Simulation summary

AuZn3 in P63/mmc by r2SCAN -> avg. Bader charge (Au) -1.13 e, avg. Bader charge (Zn) 0.38 e